Simulation summary

SrAg4Ge3 in P4/mmm was studied in MACE-MPA-0 (machine-learned potential), where its lowest optical phonon frequency at Γ (imaginary shown as negative) equals 39.60 cm-1. Within PET-MAD-S 1.6 (machine-learned potential), Sr2Pd4As3Sb in P-4m2 is found to have a lowest optical phonon frequency at Γ (imaginary shown as negative) of 37.54 cm-1. Within PET-MAD-S 1.6 (machine-learned potential), As1 Ba1 O6 V1 in No. 149 is found to have a lowest optical phonon frequency at Γ (imaginary shown as negative) of 48.55 cm-1. Co1 Pt6 Si7 in No. 123 was studied in MACE-MPA-0 (machine-learned potential) (remark: doubtful: it relaxed to a cell whose proportions differ from the given one's by over 8%), where its lowest optical phonon frequency at Γ (imaginary shown as negative) equals -75.36 cm-1.